Calculated properties

compound  symmetry  case  theory  calculated VBM–CBM gap [eV]  measured
27H-carborundum  #156  +1% axial strain in the [11-20] direction  DD-RSH-CAM  2.94  unstrained SiC (phase not stated): band gap 2.3 eV (298 K, one of two polymorphs)
monoclinic ScBi3Ru2O9 (scandium bismuth ruthenium oxide)  #12  at a pressure of 5 GPa  PBEsol+DMFT  0.00  -